We ran LDA on MoSiC2 (R3m) and found that its DOS near E_F (about ±0.2 eV) is 0.394 states/eV per atom and its Fermi velocity averaged over the Fermi surface is 3.054 10⁵ m/s.

We ran LDA on AlCo2Ta2 (P4/mbm) (remark: doubtful: it includes the strain energy of another functional's geometry) and found that its heat of formation is -0.34 eV/atom.

We ran HSE06 on Y substituting for Sc in Ba3Sc2ZrO9 (P-3m1) (1 in 4) and found that its DOS near E_F (about ±0.4 eV) is 0.607 states/eV per atom.

We ran PBEsol+DMFT on In substituting for Pb (site 1 of 2) in NbZrPb2O6 (R3m) (1 out of 8) and found that its largest lasting magnetic moment of any d shell in the paramagnetic regime is 0.329 μB and its max. instantaneous d moment is 1.440 μB.